Relaxed structures from a DFT study of these cases:
- C on Ga's site with added H near the interface of Al2O3 on cation-terminated In0.5Ga0.5As(001)
- C on Ga's site near the interface of Al2O3 on cation-terminated In0.5Ga0.5As(001)

They can include metastable forms and reference structures, such as a clean host or a free molecule. Learned potentials proposed many of the starting structures, and made any amorphous part.

A periodic cell (Al58As48CGa27H2In28O98, charge +1), relaxed in r2SCAN:
262
Lattice="11.849 0 0 0 11.7451 0 0.4268 0.5867 31.418" pbc="T T T"
In 6.526 5.668 0.015
In 0.513 0.098 0.107
Ga 9.078 3.137 0.074
O 7.894 10.586 0.145
Ga 2.68 3.335 0.251
In 11.418 6.612 0.262
In 6.144 0.051 0.477
Ga 2.942 9.146 0.871
Ga 8.989 9.271 0.875
As 4.406 4.755 1.514
As 10.265 4.703 1.644
As 7.666 1.809 1.653
As 1.719 1.683 1.839
As 1.558 7.453 1.823
As 7.548 7.472 1.763
As 10.573 10.774 1.893
As 4.442 10.618 2.022
In 0.067 3.227 3.121
In 5.953 3.276 3.073
Ga 9.047 0.367 3.231
Ga 3.122 6.082 3.196
Ga 8.909 6.068 3.243
In 6.026 8.966 3.31
In 0.115 9.11 3.323
Ga 3.037 0.35 3.407
As 1.718 4.632 4.639
As 7.67 10.536 4.644
As 4.502 1.8 4.717
As 10.338 1.839 4.715
As 7.552 4.629 4.695
As 4.36 7.587 4.742
As 10.326 7.566 4.672
As 1.714 10.548 4.797
In 6.068 0.247 6.146
In 0.131 6.133 6.119
Ga 8.992 9.054 6.145
In 11.919 0.313 6.167
Ga 3.082 3.216 6.157
Ga 8.957 3.23 6.185
In 6.013 6.137 6.178
Ga 3.057 9.084 6.234
As 7.62 1.743 7.645
As 1.718 1.753 7.625
As 4.422 4.673 7.649
As 10.371 4.682 7.616
As 7.629 7.597 7.648
As 10.34 10.539 7.608
As 1.689 7.599 7.653
As 4.445 10.558 7.65
Ga 3.062 0.28 9.104
Ga 8.988 0.26 9.073
In 0.144 3.241 9.089
In 6.026 3.216 9.124
Ga 3.074 6.143 9.1
Ga 9.014 6.112 9.108
In 6.021 9.069 9.108
In 11.919 9.071 9.092
As 10.408 1.723 10.509
As 7.602 10.577 10.539
As 4.41 1.765 10.591
As 7.669 4.627 10.622
As 1.717 4.716 10.599
As 4.455 7.557 10.585
As 10.361 7.582 10.586
As 1.667 10.549 10.561
In 6.073 0.348 12.036
Ga 9.077 3.106 12.048
Ga 3.017 9.022 11.956
Ga 8.963 9.096 11.958
In 11.955 0.3 12.057
Ga 3.104 3.277 12.052
In 6.101 6.138 12.091
In 11.97 6.151 12.096
As 4.386 10.539 13.323
As 10.175 10.658 13.442
As 1.668 1.859 13.515
As 10.307 4.696 13.535
As 7.648 7.699 13.54
As 7.878 1.499 13.599
As 4.602 4.583 13.589
As 1.695 7.671 13.573
C 8.943 11.795 14.413
Ga 3.059 11.998 14.736
Ga 3.22 6.18 14.915
In 5.969 9.223 14.889
In 11.931 3.34 15.033
Ga 8.99 6.214 15.05
In 11.705 9.054 14.989
In 6.367 3.231 15.19
As 7.92 10.881 15.785
As 1.535 10.744 16.168
As 4.605 1.461 16.263
As 1.927 4.673 16.402
As 4.519 7.71 16.494
As 10.525 7.383 16.639
As 7.916 4.761 16.711
As 10.536 2.037 16.969
Ga 9.063 9.197 17.298
Ga 2.823 9.167 17.427
Ga 8.82 0.477 17.599
Ga 3.128 2.849 17.587
In 6.613 6.725 17.799
In 0.494 0.478 18.062
H 10.494 3.026 18.108
O 1.449 8.134 18.223
In 5.745 0.437 18.387
In 1.129 6.085 18.414
O 7.582 8.597 18.386
O 9.714 10.7 18.352
O 1.737 2.088 18.613
O 4.31 3.353 18.938
O 7.691 0.922 19.009
O 2.726 10.152 19.128
O 3.152 6.019 19.527
O 4.168 0.746 19.73
Al 4.493 4.893 19.723
O 5.91 5.963 19.697
Al 1.299 9.122 19.661
O 5.669 10.313 19.723
O 0.718 4.519 19.784
Al 7.193 9.356 19.955
O 11.848 11.67 20.032
Al 1.197 2.873 20.084
O 11.406 9.278 20.119
Al 10.23 10.681 20.064
Al 3.967 10.811 20.234
O 12.062 6.879 20.548
Al 4.356 2.318 20.625
Al 7.978 1.427 20.724
O 6.276 2.253 20.814
O 11.493 2.462 20.836
O 8.786 9.713 20.797
O 9.609 0.491 21.044
O 2.29 8.426 20.977
O 2.603 2.918 21.147
Al 2.952 6.827 21.055
O 6.951 8.125 21.218
O 4.722 4.092 21.333
Al 0.463 5.36 21.293
Al 6.048 6.633 21.346
O 8.586 3.062 21.421
Al 11.273 8.136 21.441
Al 11.492 0.8 21.62
Al 10.295 3.244 21.948
Al 6.762 3.678 21.869
O 3.238 10.654 21.894
O 4.429 6.853 21.991
O 7.342 11.981 21.956
O 2.093 5.615 22.055
O 4.325 1.273 22.239
O 10.87 4.92 22.219
O 6.897 5.425 22.324
O 9.875 7.518 22.324
Al 8.36 8.572 22.329
O 1.27 0.917 22.443
Al 3.077 4.076 22.475
Al 2.218 9.282 22.544
Al 5.984 1.092 22.676
O 0.405 8.958 22.666
Al 8.98 11.526 22.755
O 10.872 11.312 22.877
Al 2.904 12.151 22.881
O 11.01 2.294 23.267
O 6.579 2.696 23.331
Al 10.202 6.119 23.469
O 8.624 9.932 23.501
O 1.581 3.745 23.621
O 4.176 4.713 23.735
O 2.941 8.125 23.67
Al 1.036 2.063 23.825
Al 3.81 6.54 23.84
O 7.66 7.69 23.763
Al 11.84 10.235 23.847
O 8.881 1.131 23.952
Al 7.179 6.025 24.033
O 1.82 10.361 24.109
O 8.905 5.212 24.203
O 6.194 0.474 24.407
O 2.806 1.308 24.411
O 11.732 6.391 24.372
Al 7.379 1.772 24.595
O 5.355 6.854 24.641
Al 1.156 5.128 24.716
Al 10.309 1.706 24.952
Al 8.244 8.949 25.001
Al 2.439 8.998 25.13
O 12.083 1.417 25.245
O 6.79 4.773 25.231
O 2.612 5.962 25.22
O 11.023 9.585 25.244
Al 5.059 4.531 25.252
O 6.405 9.562 25.32
O 9.52 7.559 25.473
Al 8.535 4.172 25.691
Al 11.433 7.787 25.686
O 10.258 3.396 25.779
Al 5.443 8.181 25.838
Al 3.712 1.424 25.931
Al 6.117 11.218 25.885
O 7.878 2.532 26.034
O 4.673 2.957 25.997
O 1.262 8.328 26.214
O 3.772 8.736 26.225
O 9.754 0.517 26.304
O 1.036 4.314 26.299
O 8.611 9.701 26.623
O 4.594 11.764 26.559
Al 10.296 10.524 26.71
O 4.53 5.34 26.849
Al 0.756 1.043 26.858
Al 2.625 5.099 27.007
O 11.157 6.573 27.021
Al 9.391 6.67 27.009
O 6.578 7.474 27.036
Al 11.428 3.673 27.107
O 12.118 11.169 27.068
O 2.407 1.473 27.152
O 8.707 5.079 27.227
O 6.974 12.066 27.222
Al 8.469 1.316 27.406
Al 2.632 8.081 27.613
Al 4.861 3.654 27.763
O 11.556 2.066 27.871
O 1.927 6.448 27.965
Al 7.633 8.857 27.985
Al 5.602 6.345 28.099
O 3.11 3.806 28.199
O 10.823 9.464 28.201
Al 12.113 6.215 28.437
O 4.18 7.533 28.423
O 8.875 7.496 28.409
O 6.037 9.716 28.368
Al 5.433 12.086 28.382
O 4.923 2.081 28.492
O 8.701 2.713 28.522
O 6.244 4.643 28.471
Al 0.393 10.385 28.615
Al 7.991 4.272 28.716
O 11.76 4.503 28.691
O 1.989 9.505 28.689
Al 3.093 1.943 28.789
O 9.272 12.101 28.862
O 3.72 11.893 29.163
Al 10.669 1.349 29.272
Al 9.981 8.486 29.444
Al 5.218 8.572 29.41
O 8.431 9.531 29.465
O 6.24 7.144 29.707
O 11.435 7.203 29.657
O 11.818 11.733 29.734
Al 3.041 10.46 29.78
Al 8.109 11.181 29.809
O 6.531 12.001 29.847
O 1.715 2.129 29.923
Al 0.646 3.546 30.038
O 8.327 4.791 30.426
O 10.901 2.671 30.558
O 4.213 9.375 30.581
H 4.118 3.262 30.674
O 1.503 4.664 31.07
O 10.435 8.81 31.164
O 2.159 10.752 31.266

A periodic cell (Al58As48CGa27H2In28O98, charge +1), relaxed in r2SCAN:
262
Lattice="11.849 0 0 0 11.7451 0 0.4268 0.5867 31.418" pbc="T T T"
In 6.529 5.639 0.019
In 0.476 0.119 0.06
Ga 9.101 3.139 0.101
O 7.896 10.602 0.133
Ga 2.668 3.314 0.245
In 11.434 6.615 0.272
In 6.15 0.063 0.465
Ga 2.924 9.17 0.862
Ga 8.988 9.283 0.86
As 4.401 4.738 1.537
As 7.673 1.808 1.679
As 10.277 4.713 1.669
As 1.702 1.667 1.837
As 1.564 7.467 1.841
As 7.554 7.469 1.76
As 10.569 10.78 1.904
As 4.446 10.623 2.018
In 0.075 3.223 3.132
In 5.952 3.269 3.095
Ga 3.128 6.084 3.21
Ga 9.048 0.364 3.255
Ga 8.909 6.073 3.254
In 6.023 8.96 3.302
In 0.106 9.115 3.334
Ga 3.034 0.346 3.404
As 4.493 1.79 4.739
As 10.351 1.843 4.747
As 1.718 4.629 4.666
As 7.557 4.625 4.718
As 10.325 7.565 4.699
As 7.662 10.526 4.664
As 4.367 7.588 4.766
As 1.719 10.544 4.814
In 0.123 6.123 6.145
In 6.059 0.235 6.163
In 0.085 0.31 6.192
Ga 3.078 3.207 6.184
Ga 8.963 3.234 6.216
In 6.015 6.129 6.197
Ga 8.989 9.053 6.167
Ga 3.057 9.08 6.256
As 10.347 10.535 7.634
As 1.728 1.741 7.681
As 7.632 1.717 7.665
As 4.428 4.66 7.677
As 10.359 4.696 7.678
As 1.686 7.591 7.68
As 7.626 7.592 7.68
As 4.442 10.55 7.692
Ga 9 0.246 9.108
In 6.044 3.194 9.129
In 11.967 3.215 9.127
Ga 3.067 6.125 9.117
In 6.013 9.049 9.142
In 11.922 9.069 9.12
Ga 3.076 0.266 9.168
Ga 9.004 6.143 9.177
As 4.482 1.734 10.642
As 10.385 1.7 10.583
As 1.703 4.699 10.607
As 4.436 7.545 10.615
As 1.648 10.537 10.618
As 7.632 10.527 10.582
As 7.658 4.609 10.655
As 10.354 7.643 10.673
Ga 3.095 3.238 12.026
Ga 3.01 9.012 11.998
In 6.119 0.261 12.097
In 11.927 0.274 12.137
Ga 9.074 3.127 12.108
In 6.071 6.108 12.105
In 11.968 6.15 12.108
Ga 8.934 9.104 12.119
As 4.426 10.47 13.37
As 1.713 1.817 13.491
As 4.494 4.6 13.559
As 10.391 4.639 13.568
As 7.677 7.557 13.604
As 1.653 7.666 13.598
As 7.851 1.552 13.713
As 10.166 10.691 13.691
Ga 3.109 11.991 14.728
Ga 3.078 6.111 14.95
In 6.1 9.196 14.899
C 9.018 11.968 14.862
In 6.087 3.111 15.096
In 11.901 3.127 15.073
Ga 9.061 6.063 15.09
In 11.757 9.041 15.12
As 7.729 10.959 16.109
As 10.188 1.307 16.218
As 1.644 10.699 16.192
As 4.497 1.44 16.355
As 4.549 7.605 16.362
As 1.743 4.67 16.465
As 7.709 4.547 16.585
As 10.396 7.434 16.72
Ga 2.932 9.058 17.412
Ga 8.828 9.203 17.442
Ga 3.052 2.907 17.627
Ga 8.893 2.646 17.85
In 6.455 6.493 17.783
In 0.44 0.433 17.996
O 1.544 8.018 18.132
In 6.044 0.491 18.328
In 0.557 6.184 18.307
O 7.35 8.306 18.251
O 1.561 2.135 18.547
H 10.025 3.291 18.701
O 7.844 1.488 18.917
O 4.329 3.357 18.917
O 2.822 10.044 19.074
O 8.762 10.229 19.072
O 3.354 6.045 19.491
O 4.278 0.751 19.604
Al 1.366 8.99 19.578
O 5.752 10.351 19.599
Al 7.239 9.36 19.697
O 0.729 4.641 19.764
Al 4.579 4.871 19.755
O 6.067 5.881 19.759
O 11.525 9.384 19.813
O 11.641 11.823 19.915
Al 1.143 2.966 20.059
Al 10.2 10.683 20.108
Al 4.032 10.831 20.133
O 11.832 6.998 20.45
Al 4.369 2.286 20.584
Al 8.028 1.504 20.744
O 11.469 2.534 20.823
O 6.282 2.23 20.866
O 2.295 8.347 20.936
Al 3.115 6.834 20.988
O 9.584 0.516 21.109
O 2.604 2.956 21.065
O 7.209 8.251 21.122
Al 0.473 5.543 21.246
O 4.763 4.057 21.345
Al 6.216 6.751 21.338
Al 11.027 8.372 21.315
O 9.601 9.556 21.361
O 8.585 3.134 21.458
Al 11.429 0.885 21.64
O 3.218 10.643 21.786
Al 10.307 3.321 21.946
Al 6.719 3.717 21.885
O 7.353 11.952 21.904
O 2.14 5.685 21.982
O 4.572 6.955 21.966
O 4.316 1.233 22.173
O 10.971 4.944 22.225
O 6.944 5.467 22.327
O 1.265 0.945 22.375
Al 3.075 4.104 22.426
O 9.918 7.421 22.443
Al 8.511 8.579 22.455
O 0.359 9.08 22.5
Al 2.179 9.27 22.459
Al 5.996 1.107 22.61
Al 8.99 11.522 22.802
Al 2.887 12.123 22.818
O 10.875 11.455 23.01
O 11.022 2.331 23.239
O 6.544 2.717 23.333
Al 10.288 6.068 23.488
O 1.618 3.766 23.594
O 2.902 8.118 23.622
O 8.569 9.982 23.637
O 4.18 4.765 23.68
Al 1.062 2.076 23.79
Al 3.826 6.576 23.801
O 7.619 7.708 23.784
Al 11.824 10.244 23.804
O 8.847 1.193 23.939
Al 7.272 6.011 24.026
O 1.815 10.354 24.05
O 8.958 5.194 24.218
O 6.185 0.482 24.369
O 2.809 1.303 24.355
O 11.773 6.383 24.427
Al 7.341 1.804 24.596
Al 1.199 5.126 24.722
O 5.313 6.83 24.71
Al 10.325 1.695 24.899
Al 2.424 9 25.088
Al 8.192 8.954 25.069
O 12.104 1.461 25.225
Al 5.053 4.647 25.231
O 6.811 4.794 25.226
O 2.652 5.954 25.238
O 11.037 9.568 25.221
O 6.374 9.557 25.372
O 9.485 7.569 25.524
Al 8.55 4.16 25.698
Al 11.424 7.786 25.695
O 10.254 3.375 25.772
Al 6.095 11.236 25.846
Al 3.709 1.464 25.881
Al 5.417 8.172 25.883
O 4.647 3.026 25.955
O 7.845 2.538 26.062
O 1.264 8.331 26.202
O 3.749 8.766 26.206
O 9.76 0.509 26.262
O 1.052 4.316 26.301
O 4.586 11.803 26.531
O 8.608 9.707 26.673
Al 10.299 10.517 26.69
Al 0.755 1.057 26.835
O 4.551 5.364 26.89
Al 2.639 5.113 27.016
O 11.153 6.583 27.041
Al 9.387 6.665 27.04
O 2.41 1.495 27.12
Al 11.434 3.677 27.085
O 6.587 7.481 27.07
O 12.108 11.183 27.055
O 8.735 5.054 27.245
O 6.962 12.06 27.199
Al 8.474 1.287 27.363
Al 2.618 8.106 27.591
Al 4.878 3.666 27.73
O 11.564 2.078 27.863
O 1.933 6.463 27.971
Al 7.642 8.85 28.02
Al 5.616 6.338 28.119
O 3.124 3.816 28.202
O 10.83 9.459 28.203
Al 12.121 6.219 28.44
O 4.182 7.565 28.4
O 6.061 9.72 28.427
Al 5.432 12.102 28.356
O 4.931 2.092 28.461
O 8.82 2.674 28.531
O 6.285 4.62 28.467
O 8.874 7.476 28.452
Al 12.222 10.422 28.613
Al 8.031 4.227 28.717
O 11.766 4.506 28.682
O 1.971 9.532 28.684
Al 3.098 1.958 28.755
O 9.25 12.056 28.813
O 3.725 11.904 29.146
Al 10.572 1.419 29.224
Al 5.205 8.571 29.425
Al 9.998 8.482 29.455
O 8.442 9.51 29.51
O 6.198 7.119 29.742
O 11.444 7.192 29.677
O 11.763 11.779 29.718
Al 3.033 10.477 29.765
Al 8.093 11.167 29.791
O 6.534 12.03 29.837
O 1.736 2.141 29.918
Al 0.649 3.545 30.019
O 8.335 4.751 30.438
O 10.902 2.684 30.567
O 4.189 9.382 30.585
H 4.144 3.272 30.692
O 1.497 4.655 31.076
O 10.46 8.817 31.18
O 2.148 10.78 31.254

A periodic cell (Al58As48CGa27H2In28O98, charge +3), relaxed in r2SCAN:
262
Lattice="11.849 0 0 0 11.7451 0 0.4268 0.5867 31.418" pbc="T T T"
In 6.538 5.658 0.002
In 0.517 0.106 0.081
Ga 9.095 3.139 0.074
O 7.908 10.592 0.14
Ga 2.674 3.338 0.232
In 11.435 6.613 0.256
In 6.158 0.052 0.472
Ga 2.952 9.153 0.864
Ga 9 9.278 0.864
As 4.41 4.757 1.519
As 10.276 4.712 1.649
As 7.678 1.813 1.661
As 1.725 1.685 1.834
As 1.57 7.461 1.829
As 7.555 7.475 1.755
As 10.583 10.786 1.894
As 4.453 10.624 2.021
In 0.083 3.239 3.106
In 5.962 3.283 3.064
Ga 9.055 0.375 3.229
Ga 3.136 6.091 3.19
Ga 8.917 6.078 3.229
In 6.034 8.968 3.293
In 0.126 9.121 3.312
Ga 3.05 0.361 3.392
As 1.728 4.64 4.645
As 7.675 10.543 4.642
As 4.508 1.813 4.714
As 10.357 1.856 4.718
As 7.561 4.644 4.695
As 4.37 7.6 4.75
As 10.331 7.581 4.666
As 1.731 10.558 4.795
In 0.092 0.327 6.15
In 6.072 0.259 6.123
Ga 3.097 3.228 6.149
In 0.14 6.153 6.098
Ga 9.003 9.07 6.127
Ga 8.966 3.251 6.171
In 6.021 6.148 6.17
Ga 3.066 9.093 6.229
As 1.742 1.76 7.632
As 7.625 1.758 7.626
As 10.375 4.717 7.614
As 7.64 7.618 7.647
As 10.358 10.553 7.593
As 4.428 4.689 7.652
As 1.692 7.612 7.653
As 4.451 10.582 7.654
Ga 9.013 0.289 9.023
Ga 3.076 0.289 9.116
In 6.042 3.233 9.098
In 0.161 3.271 9.053
Ga 9.011 6.14 9.101
Ga 3.068 6.152 9.089
In 6.009 9.067 9.088
In 11.932 9.098 9.077
As 10.414 1.75 10.471
As 7.633 10.599 10.508
As 4.436 1.799 10.603
As 7.675 4.641 10.613
As 1.719 4.724 10.595
As 4.446 7.576 10.581
As 10.377 7.613 10.593
As 1.668 10.562 10.577
Ga 8.902 9.06 11.917
In 6.07 0.308 11.991
In 11.955 0.358 12.019
Ga 9.111 3.136 12.002
Ga 3.012 9.029 11.958
Ga 3.095 3.292 12.057
In 6.074 6.128 12.057
In 11.975 6.153 12.093
As 4.383 10.562 13.325
As 1.663 1.871 13.52
As 10.302 4.7 13.533
As 7.636 7.685 13.517
As 10.165 10.691 13.46
As 7.893 1.554 13.629
As 4.572 4.614 13.587
As 1.688 7.679 13.574
C 8.759 11.692 14.291
Ga 3.05 12.014 14.746
In 5.92 9.151 14.841
Ga 3.2 6.195 14.938
In 11.942 3.368 15.039
Ga 8.97 6.209 15.035
In 11.704 9.016 15.03
In 6.25 3.267 15.245
As 7.864 10.876 15.814
As 1.519 10.751 16.16
As 4.584 1.443 16.299
As 1.922 4.684 16.422
As 4.516 7.709 16.52
As 10.482 7.369 16.639
As 7.904 4.757 16.694
As 10.595 2.03 16.985
Ga 9.047 9.18 17.326
Ga 2.806 9.171 17.433
Ga 8.863 0.494 17.601
Ga 3.119 2.856 17.612
In 6.613 6.715 17.832
In 0.536 0.458 18.114
H 10.459 3.047 18.087
O 1.437 8.122 18.21
O 9.702 10.695 18.34
O 7.556 8.603 18.387
In 5.745 0.488 18.455
In 1.191 6.071 18.476
O 1.73 2.101 18.629
O 4.313 3.358 18.938
O 7.716 0.935 18.98
O 2.698 10.155 19.117
O 3.173 6.023 19.542
O 4.122 0.752 19.726
Al 4.506 4.883 19.747
O 5.921 5.956 19.707
Al 1.285 9.095 19.666
O 5.658 10.336 19.718
O 0.728 4.517 19.811
Al 7.177 9.368 19.968
O 11.837 11.664 20.049
Al 1.196 2.87 20.116
O 11.39 9.267 20.102
Al 10.221 10.681 20.074
Al 3.943 10.812 20.234
O 12.073 6.881 20.545
Al 7.978 1.427 20.727
Al 4.353 2.308 20.651
O 6.275 2.245 20.764
O 11.479 2.463 20.828
O 8.778 9.711 20.784
O 9.598 0.486 21.04
O 2.302 8.419 20.968
Al 2.967 6.826 21.08
O 2.611 2.917 21.163
O 6.943 8.129 21.216
O 4.737 4.074 21.345
Al 0.46 5.365 21.319
O 8.578 3.056 21.419
Al 6.06 6.629 21.366
Al 11.264 8.133 21.439
Al 11.475 0.814 21.649
Al 6.747 3.663 21.864
O 3.226 10.645 21.886
O 7.332 11.968 21.942
Al 10.285 3.25 21.953
O 4.442 6.842 22.003
O 2.097 5.614 22.062
O 4.331 1.239 22.236
O 10.863 4.923 22.229
O 6.901 5.409 22.326
O 9.87 7.517 22.319
Al 8.355 8.565 22.333
O 1.269 0.917 22.44
Al 3.069 4.072 22.499
Al 2.215 9.274 22.543
O 0.404 8.962 22.649
Al 5.979 1.047 22.706
Al 8.97 11.522 22.763
O 10.86 11.302 22.875
Al 2.896 12.132 22.89
O 11.008 2.268 23.246
O 6.567 2.665 23.315
Al 10.193 6.131 23.491
O 8.614 9.926 23.498
O 1.57 3.745 23.624
O 4.175 4.705 23.744
O 2.937 8.116 23.667
Al 1.044 2.057 23.832
O 7.656 7.677 23.758
Al 11.838 10.231 23.845
O 8.87 1.134 23.947
Al 3.81 6.533 23.86
Al 7.179 6.01 24.037
O 1.824 10.36 24.099
O 8.904 5.201 24.205
O 6.201 0.455 24.421
O 2.808 1.309 24.409
O 11.739 6.395 24.37
Al 7.37 1.772 24.605
Al 1.153 5.129 24.728
O 5.359 6.841 24.652
Al 10.307 1.694 24.948
Al 8.24 8.939 25.002
Al 2.444 8.998 25.13
O 12.081 1.409 25.242
O 6.792 4.752 25.228
O 2.614 5.956 25.229
O 11.024 9.578 25.24
Al 5.061 4.521 25.262
O 6.408 9.549 25.325
O 9.523 7.544 25.456
Al 8.539 4.162 25.69
Al 11.441 7.787 25.687
O 10.26 3.384 25.767
Al 5.446 8.17 25.848
Al 3.712 1.416 25.936
Al 6.119 11.2 25.901
O 7.876 2.524 26.046
O 4.676 2.946 26.003
O 1.268 8.328 26.213
O 3.776 8.731 26.224
O 9.751 0.507 26.295
O 1.035 4.31 26.306
O 8.617 9.685 26.625
O 4.594 11.756 26.565
Al 10.297 10.516 26.712
Al 0.752 1.039 26.858
O 4.536 5.33 26.859
Al 2.627 5.093 27.017
O 11.16 6.575 27.018
Al 9.394 6.663 27.003
O 6.586 7.461 27.041
Al 11.422 3.67 27.104
O 12.113 11.165 27.069
O 2.405 1.468 27.153
O 8.721 5.066 27.226
O 6.973 12.058 27.232
Al 8.472 1.301 27.403
Al 2.633 8.078 27.613
Al 4.867 3.647 27.769
O 11.557 2.067 27.873
O 1.929 6.445 27.969
Al 7.639 8.841 27.989
Al 5.609 6.333 28.101
O 3.112 3.799 28.206
O 10.824 9.459 28.206
Al 12.114 6.213 28.433
O 4.185 7.528 28.42
O 8.882 7.483 28.408
O 6.046 9.707 28.371
Al 5.43 12.083 28.386
O 4.926 2.076 28.504
O 8.752 2.697 28.529
O 6.262 4.628 28.471
Al 0.388 10.389 28.619
Al 8.01 4.254 28.712
O 11.755 4.502 28.69
O 1.984 9.502 28.693
Al 3.093 1.938 28.786
O 9.267 12.077 28.85
O 3.717 11.891 29.167
Al 10.636 1.367 29.261
Al 9.986 8.476 29.445
Al 5.22 8.566 29.409
O 8.43 9.509 29.481
O 6.239 7.133 29.711
O 11.435 7.193 29.661
O 11.805 11.747 29.732
Al 3.039 10.455 29.776
Al 8.105 11.164 29.801
O 1.727 2.138 29.936
O 6.53 11.992 29.853
Al 0.645 3.548 30.031
O 8.336 4.778 30.429
O 10.904 2.674 30.566
O 4.214 9.372 30.582
H 4.142 3.293 30.675
O 1.495 4.668 31.074
O 10.451 8.811 31.169
O 2.161 10.753 31.269
